Calculated properties

Compound  Symmetry  System  Method  Result
CdCl2  P-3m1  temperature: 300  r2SCAN+rVV10  lattice contribution to the thermal conductivity at 300 K, maximized over direction (Boltzmann equation, r2SCAN functional) 3.60 W/(m K); direction-averaged phonon thermal conductivity of the isotopically pure crystal at 300 K from the Boltzmann transport equation with r2SCAN 2.71 W/(m K); four-phonon (4ph) share of scattering among the phonons responsible for heat transport at 300 K from the Peierls–Boltzmann equation in r2SCAN 11.6 %; phonon mean free path at 50% cumulative lattice thermal conductivity at 300 K (BTE, r2SCAN) 16.4 nm; lattice thermal conductivity along the a axis at 300 K from the Boltzmann transport equation with r2SCAN 3.60 W/(m K); κ_L along b at 300 K (r2SCAN, phonon BTE) 3.60 W/(m K)
CaMn(CO3)2  P-3  -  r2SCAN+U  min. optical phonon freq. 94 1/cm